Formula	System	Theory	Remark	Result
C54 TiSi2(001) under a thin melt-quenched Al2O3 layer	layer of 51 atoms per nm², mean of 2 samples, 157 Å² surface cell, with a the shortest axis and c the longest	r²SCAN + Boltzmann transport	this method missed its lab check on pure metals; a learned potential made the layer; the bare face reconstructs in this cell	diffuse scattering fraction 1 - p (0 for specular scattering) 0.548; direction-averaged (ρ − ρ<sub>bulk</sub>)·d per surface of a thick film 9.00 μΩ cm nm; thickness-normalized surface resistivity contribution, Δρ·t per surface, thick film, [100] current direction 9.07 μΩ cm nm; thickness-normalized surface resistivity contribution, Δρ·t per surface, thick film, [010] current direction 8.92 μΩ cm nm
P-3m1 Pt2Al3(01-12) under a thin melt-quenched TiN layer	layer of 44 atoms per nm², mean of 2 samples, 151 Å² surface cell	LAK + Boltzmann transport	the same calculation in r2SCAN missed its lab check on pure metals; a learned potential made the layer; so thin a layer can crystallize, which makes the result depend on the cell	diffuse scattering fraction 1 - p (0 for specular scattering) 0.877; direction-averaged (ρ − ρ<sub>bulk</sub>)·d per surface of a thick film 25.55 μΩ cm nm; thickness-normalized surface resistivity contribution, Δρ·t per surface, thick film, [2-1-10] current direction 19.03 μΩ cm nm; thickness-normalized surface resistivity contribution, Δρ·t per surface, thick film, [01-1-1] current direction 32.08 μΩ cm nm
F-covered bcc W(100) (8.1 F/nm², random deposition followed by annealing)	averaged over 2 configurations, surface cell area 161 Å²	LAK + Boltzmann transport	the same calculation in r2SCAN missed its lab check; the bare face reconstructs in this cell	diffuse scattering fraction 1 - p (0 for specular scattering) 0.706; surface-scattering contribution to the resistivity–thickness product per surface, thick-film limit 16.18 μΩ cm nm
Pnma Rh2Si(010) with a flat, clean surface	surface unit cell of area 80 Å²	r²SCAN + Boltzmann transport	this method missed its lab check on pure metals	diffuse scattering fraction 1 - p (0 for specular scattering) 0.442; direction-averaged (ρ − ρ<sub>bulk</sub>)·d per surface of a thick film 10.39 μΩ cm nm; thickness-normalized surface resistivity contribution, Δρ·t per surface, thick film, [100] current direction 14.69 μΩ cm nm; thickness-normalized surface resistivity contribution, Δρ·t per surface, thick film, [001] current direction 6.09 μΩ cm nm; fraction of drift momentum lost in electron scattering, 1 - p, before relaxation (0 if specular) 0.473; resistivity size-effect coefficient per surface, Δρ × t, thick-film limit, diffuse limit (p = 0) 23.51 μΩ cm nm
face-centered cubic Cu(111) with one adsorbed F atom in each surface cell	surface unit cell of area 89 Å²	r²SCAN + Boltzmann transport	this method missed its lab check	diffuse scattering fraction 1 - p (0 for specular scattering) 0.312; surface-scattering contribution to the resistivity–thickness product per surface, thick-film limit 3.64 μΩ cm nm; diffuse-scattering cross-section of a single defect 10.0 Å²; increase in ρt over the clean surface, normalized to 1 defect per nm² 1.17 μΩ cm nm
L12 Al3Lu(111) with 8.3 O atoms per nm², deposited at random and annealed	mean of 2 samples, 120 Å² surface cell	LAK + Boltzmann transport	the same calculation in r2SCAN missed its lab check on pure metals	diffuse scattering fraction 1 - p (0 for specular scattering) 0.841; surface-scattering contribution to the resistivity–thickness product per surface, thick-film limit 18.58 μΩ cm nm
CsCl-type RhAl(110) with a flat, clean surface	primitive surface cell	LAK + Boltzmann transport	the same calculation in r2SCAN missed its lab check on pure metals	diffuse scattering fraction 1 - p (0 for specular scattering) 0.093; direction-averaged (ρ − ρ<sub>bulk</sub>)·d per surface of a thick film 2.71 μΩ cm nm; thickness-normalized surface resistivity contribution, Δρ·t per surface, thick film, [001] current direction 1.58 μΩ cm nm; thickness-normalized surface resistivity contribution, Δρ·t per surface, thick film, [1-10] current direction 3.83 μΩ cm nm; fraction of drift momentum lost in electron scattering, 1 - p, before relaxation (0 if specular) 0.083; resistivity size-effect coefficient per surface, Δρ × t, thick-film limit, diffuse limit (p = 0) 29.29 μΩ cm nm
Ru/Mo(211) (bcc) with one Ru adatom per cell	surface unit cell of area 146 Å²	r²SCAN + Boltzmann transport	this method missed its lab check	diffuse scattering fraction 1 - p (0 for specular scattering) 0.567; direction-averaged (ρ − ρ<sub>bulk</sub>)·d per surface of a thick film 6.50 μΩ cm nm; thickness-normalized surface resistivity contribution, Δρ·t per surface, thick film, [1-1-1] current direction 5.87 μΩ cm nm; thickness-normalized surface resistivity contribution, Δρ·t per surface, thick film, [01-1] current direction 7.13 μΩ cm nm; diffuse-scattering cross-section of a single defect 26.8 Å²; increase in ρt over the clean surface, normalized to 1 defect per nm² 3.07 μΩ cm nm
Pd/Si-terminated Fe2P-type Pd2Si(0001) with 12.4 O atoms per nm², deposited at random and annealed	mean of 2 samples, cut with its top layer 1.75 Å above the next (Pd/Si) layer, termination variant 1, 145 Å² surface cell	PBEsol + Boltzmann transport	the same calculation in r2SCAN missed its lab check on pure metals; some of the deposited atoms didn't stay	diffuse scattering fraction 1 - p (0 for specular scattering) 0.540; surface-scattering contribution to the resistivity–thickness product per surface, thick-film limit 27.95 μΩ cm nm
Si-terminated fluorite NiSi2(111) roughened by a compact island of about half a monolayer of its own atoms	cleavage plane chosen to leave the surface layer 0.78 Å above the adjacent (Ni) layer, 151 Å² in-plane cell	LAK + Boltzmann transport	the same calculation in r2SCAN missed its lab check on pure metals	diffuse scattering fraction 1 - p (0 for specular scattering) 0.729; surface-scattering contribution to the resistivity–thickness product per surface, thick-film limit 22.84 μΩ cm nm
C54 TiSi2(001) roughened by 0.25 monolayer of its own atoms on random lattice sites	mean of 2 samples, 157 Å² surface cell, with a the shortest axis and c the longest	r²SCAN + Boltzmann transport	this method missed its lab check on pure metals; the bare face reconstructs in this cell; a lower electronic state was found but not used	diffuse scattering fraction 1 - p (0 for specular scattering) 0.723; direction-averaged (ρ − ρ<sub>bulk</sub>)·d per surface of a thick film 11.88 μΩ cm nm; thickness-normalized surface resistivity contribution, Δρ·t per surface, thick film, [100] current direction 12.96 μΩ cm nm; thickness-normalized surface resistivity contribution, Δρ·t per surface, thick film, [010] current direction 10.80 μΩ cm nm
bare CsCl-type ScAl(110) with an atomically flat surface	surface unit cell of area 128 Å²	r²SCAN + Boltzmann transport	this method missed its lab check on pure metals; the bare face reconstructs in this cell	diffuse scattering fraction 1 - p (0 for specular scattering) 0.042; direction-averaged (ρ − ρ<sub>bulk</sub>)·d per surface of a thick film 1.58 μΩ cm nm; thickness-normalized surface resistivity contribution, Δρ·t per surface, thick film, [001] current direction 0.57 μΩ cm nm; thickness-normalized surface resistivity contribution, Δρ·t per surface, thick film, [1-10] current direction 2.56 μΩ cm nm; fraction of drift momentum lost in electron scattering, 1 - p, before relaxation (0 if specular) 0.028; resistivity size-effect coefficient per surface, Δρ × t, thick-film limit, diffuse limit (p = 0) 37.71 μΩ cm nm
bare, step-free MnP-type IrSi(101) surface with Ir as the terminating layer	as-cut spacing of 0.21 Å from the top layer to the (Si) layer below, primitive surface cell	PBEsol + Boltzmann transport	the same calculation in r2SCAN missed its lab check on pure metals	diffuse scattering fraction 1 - p (0 for specular scattering) 0.689; direction-averaged (ρ − ρ<sub>bulk</sub>)·d per surface of a thick film 21.96 μΩ cm nm; thickness-normalized surface resistivity contribution, Δρ·t per surface, thick film, [010] current direction 0.61 μΩ cm nm; thickness-normalized surface resistivity contribution, Δρ·t per surface, thick film, [10-1] current direction 43.57 μΩ cm nm; fraction of drift momentum lost in electron scattering, 1 - p, before relaxation (0 if specular) 0.678; resistivity size-effect coefficient per surface, Δρ × t, thick-film limit, diffuse limit (p = 0) 31.89 μΩ cm nm
fcc Rh(111) with 8.0 F atoms per nm², deposited at random and annealed	mean of 2 samples, 100 Å² surface cell	LAK + Boltzmann transport	the same calculation in r2SCAN missed its lab check	diffuse scattering fraction 1 - p (0 for specular scattering) 0.933; surface-scattering contribution to the resistivity–thickness product per surface, thick-film limit 4.83 μΩ cm nm
bare, step-free CsCl-type NiAl(100) surface with Al as the terminating layer	surface unit cell of area 131 Å²	LAK + Boltzmann transport	the same calculation in r2SCAN missed its lab check on pure metals	diffuse scattering fraction 1 - p (0 for specular scattering) 0.021; surface-scattering contribution to the resistivity–thickness product per surface, thick-film limit 0.24 μΩ cm nm; fraction of drift momentum lost in electron scattering, 1 - p, before relaxation (0 if specular) 0.016; resistivity size-effect coefficient per surface, Δρ × t, thick-film limit, diffuse limit (p = 0) 11.29 μΩ cm nm
O/RuAl(110), CsCl-type substrate, O coverage of 15.9 atoms/nm² after random deposition and anneal	averaged over 2 configurations, surface cell area 101 Å²	r²SCAN + Boltzmann transport	this method missed its lab check on pure metals	diffuse scattering fraction 1 - p (0 for specular scattering) 0.668; direction-averaged (ρ − ρ<sub>bulk</sub>)·d per surface of a thick film 7.29 μΩ cm nm; thickness-normalized surface resistivity contribution, Δρ·t per surface, thick film, [001] current direction 3.67 μΩ cm nm; thickness-normalized surface resistivity contribution, Δρ·t per surface, thick film, [1-10] current direction 10.89 μΩ cm nm